Simulation summary

Within HSE06, cubic Be1 Hg3 S4 in P-43m (+2.4% biaxial strain in the (001) plane, other dimensions held) is found to have an average nearest-neighbor distance ⟨dNN⟩ of 2.340 Å, a smallest first-neighbour distance of mercury of 2.596 Å and a longest Hg bond length in the first coordination shell of 2.604 Å. tetragonal Ag1 Pd1 Sb4 in P4/mmm was studied in HSE06, where its theoretical VBM–CBM gap equals 0.00 eV. RuAgF6 in P-31c was studied in PBEsol, where its elastic modulus C44 equals 11.04 GPa, its largest local magnetic moment (spin contribution) equals 1.664 μ_B, its VRH Poisson's ratio equals 0.255, its speed of sound (longitudinal, polycrystalline) equals 2.181 km/s, its polycrystalline transverse sound velocity equals 1.250 km/s and its θD from elastic constants equals 167.5 K. TiReSe4 in P-3m1 was studied in rev-vdW-DF2, where its heat of formation equals -0.56 eV/atom. tetragonal Cu1 Rh8 in I4/mmm (at 12 GPa) was studied in vdW-DF2, where its DOS within ~0.2 eV of EF equals 1.905 states/eV per atom. Within CAM-B3LYP, CrAsS4 in C2/m (started as C2/m (form 1)) is found to have a magnetization M of 0.50 μB/atom. Within MGGAC, Cs2TlPO4 in Imm2 is found to have an average electron effective mass of 0.96 m₀. Within optB88-vdW, VSn3S7Se in P3m1 is found to have a DOS within ~0.4 eV of EF of 0.321 states/eV per atom, a spin polarisation of the electronic states near the Fermi level of 69.88 % and a largest local magnetic moment (spin contribution) of 1.326 μ_B. Within SevenNet-l3i5 (machine-learned potential), tetragonal Ca2 Ga1 O6 Ta1 in I4/m (remark: without LO-TO splitting) is found to have a highest optical phonon frequency at Γ of 818 cm⁻¹. monoclinic Al4 Bi2 Ga1 In1 Sb4 in Cm was studied in PET-OMAD-S (machine-learned potential), where its heat of formation equals -0.04 eV/atom. Within PBEsol, a 2D sheet of S3 Sb4 Se3 (+1% biaxial strain in its plane) (remark: doubtful) is found to have a conduction band minimum below the vacuum level of 4.64 eV. Within HSE06, rhombohedral As1 Sb1 Sc1 Y1 in R3m is found to have an elastic modulus C33 of 125.9 GPa, an elastic modulus C44 of 60.53 GPa, a VRH Poisson's ratio of 0.242, a speed of sound (longitudinal, polycrystalline) of 5.017 km/s, a polycrystalline transverse sound velocity of 2.928 km/s and a θD from elastic constants of 331.4 K.